Calculated properties

Task: estimate the MACE-MPA-0+D3(BJ) (machine-learned potential) result for Ga3Al2PAs4 in R3m.
Answer: lowest optical phonon at the zone centre (negative if imaginary) 46.50 cm⁻¹

Q: What does MACE-MPA-0 (machine-learned potential) give for Y2NiTiO6 in P4/mmm (remark: not the ground state)?
A: The lowest optical phonon at the zone centre (negative if imaginary) is -149.6 cm⁻¹.

Q: What does GFN1-xTB (tight binding) give for SnSi3C4 in P-43m (uniaxially strained by +1% along [111], zero transverse strain)?
A: The lowest optical phonon at the zone centre (negative if imaginary) is 187.9 cm⁻¹.

Task: estimate the PET-MAD-S 1.6 (machine-learned potential) result for PdTe2 in P-3m1 (at 2 GPa).
Answer: lowest optical phonon at the zone centre (negative if imaginary) 75.67 cm⁻¹

Q: What does SevenNet-l3i5 (machine-learned potential) give for La2TiRuO6 in P4/mmm?
A: The lowest optical phonon at the zone centre (negative if imaginary) is -203.4 cm⁻¹.

Task: estimate the PBE result for AlB2P2Sb in P3m1.
Answer: lowest optical phonon at the zone centre (negative if imaginary) 96.79 cm⁻¹

Q: What does PET-OMAD-S+D3(BJ) (machine-learned potential) give for As4P3Cl3 in Pc?
A: The lowest optical phonon at the zone centre (negative if imaginary) is 20.04 cm⁻¹.

Q: What does PBEsol+D3(BJ) give for Al2AsP in R3m?
A: The lowest optical phonon at the zone centre (negative if imaginary) is 80.80 cm⁻¹.

Task: estimate the PET-MAD-S 1.6 (machine-learned potential) result for HfNb4N5 in Immm.
Answer: lowest optical phonon at the zone centre (negative if imaginary) -85.03 cm⁻¹

Q: What does SevenNet-l3i5 (machine-learned potential) give for GeHfO4 in F-43m?
A: The lowest optical phonon at the zone centre (negative if imaginary) is -39.92 cm⁻¹.

Task: estimate the rev-vdW-DF2 result for 1T-TiS2 (biaxial ε_∥ = +2%, (0001) plane).
Answer: lowest optical phonon at the zone centre (negative if imaginary) 130.8 cm⁻¹

Q: What does revPBE give for ε-TiH2 in I4/mmm (biaxial ε_∥ = +0.5%, (110) plane)?
A: The lowest optical phonon at the zone centre (negative if imaginary) is 1071 cm⁻¹.

Task: estimate the PBEsol result for CdHgSSe in R3m (+0.8% uniaxial strain along [0001]).
Answer: lowest optical phonon at the zone centre (negative if imaginary) 27.87 cm⁻¹

Task: estimate the PBE+D3(BJ) result for MoSSe in P-6m2.
Answer: lowest optical phonon at the zone centre (negative if imaginary) 33.38 cm⁻¹

Q: What does PET-OMAD-S+D3(BJ) (machine-learned potential) give for SiS2-type BeI2?
A: The lowest optical phonon at the zone centre (negative if imaginary) is 52.74 cm⁻¹.

Q: What does PBE+D3(BJ) give for Mg2CdCl6 in C2/m?
A: The lowest optical phonon at the zone centre (negative if imaginary) is 49.30 cm⁻¹, the mean electronic relative permittivity is 3.079 and the long-wavelength refractive index (mean over directions) is 1.755.

Task: estimate the PET-OMAD-S (machine-learned potential) result for Al7P2As5 in R3m.
Answer: lowest optical phonon at the zone centre (negative if imaginary) 39.62 cm⁻¹

Task: estimate the PBEsol result for InCuO in P-42m.
Answer: lowest optical phonon at the zone centre (negative if imaginary) -36.26 cm⁻¹

Task: estimate the PET-OMAD-S (machine-learned potential) result for Na4AsBr in I4/mmm.
Answer: lowest optical phonon at the zone centre (negative if imaginary) 43.21 cm⁻¹

Task: estimate the MACE-MPA-0 (machine-learned potential) result for cubic perovskite KNiF3 in Pm-3m (biaxial ε_∥ = +1.5%, (001) plane) (remark: not the ground state).
Answer: lowest optical phonon at the zone centre (negative if imaginary) 123.3 cm⁻¹

Q: What does PBE give for cubic BaSnO3 in Pm-3m (+2.4% biaxial strain in the (110) plane, other dimensions held)?
A: The lowest optical phonon at the zone centre (negative if imaginary) is 94.02 cm⁻¹.

Task: estimate the MACE-MPA-0 (machine-learned potential) result for Ga2PAs in R3m (using the In2PAs cell parameters).
Answer: lowest optical phonon at the zone centre (negative if imaginary) 77.24 cm⁻¹

Task: estimate the PET-OMat-S (machine-learned potential) result for AgNiAl2 in P-6m2.
Answer: lowest optical phonon at the zone centre (negative if imaginary) 68.72 cm⁻¹

Q: What does GFN1-xTB (tight binding) give for In10P8SbAs in Pm?
A: The lowest optical phonon at the zone centre (negative if imaginary) is -30.27 cm⁻¹.